Calculated properties

r2SCAN + SOC predicts that mobile holes (h⁺) in ringwoodite (Mg2SiO4) has a Seebeck coefficient S at T = 900 K and doping concentration 1e+18 cm⁻³ of 935 μV K⁻¹, a Seebeck coefficient S at T = 900 K and doping concentration 1e+19 cm⁻³ of 737 μV K⁻¹, a Seebeck coefficient S at T = 900 K and doping concentration 1e+20 cm⁻³ of 538 μV K⁻¹ and a Seebeck coefficient S at T = 900 K and doping concentration 1e+21 cm⁻³ of 340 μV K⁻¹. DFT (r2SCAN) predicts that LiBa3SbO6 (space group R-3c) has an O c-axis RMS displacement at 298 K of 0.116 Å and a u_rms of O perpendicular to c at 298 K of 0.106 Å. DFT (r2SCAN) predicts that AgCuPtO4 (space group C2/m, No. 12) has a formation energy of -0.55 eV atom⁻¹. r2SCAN+rVV10 gives SrMgSe2 (space group R-3m, No. 166) (at 600 K) a frequency below which phonons contribute 50% of κL in 100 nm grains of 81 cm^-1 and a frequency below which phonons contribute 90% of κL in 100 nm grains of 144 cm^-1.